DFT results

| formula | method | remark | result |
|---|---|---|---|
| C2/m NbAs2(001) on F-43m NiMnSb(110) | r²SCAN+rVV10 | - | interfacial work of separation 2.37 J/m2; minimum atom–atom distance between film and substrate 2.47 angstrom; work function of the film minus that of the substrate -0.509 eV |
| cubic CsF(100)/rhombohedral InF$_3$(11$\bar{2}$0) junction | r²SCAN+rVV10 | - | interfacial work of separation 0.501 J/m2; minimum atom–atom distance between film and substrate 2.02 angstrom; interface dipole barrier -1.90 eV |
| cubic LuMg(110)/orthorhombic perovskite NaMgF$_3$(010) junction | r²SCAN+rVV10 | this method failed a lab check: work of separation | interfacial work of separation 0.898 J/m2 |
| cubic Mg$_3$NF$_3$(100)/cubic Ge(110) junction, fit 2 | r²SCAN+rVV10 | - | interfacial work of separation 0.444 J/m2; minimum atom–atom distance between film and substrate 2.08 angstrom; interface dipole barrier -1.79 eV |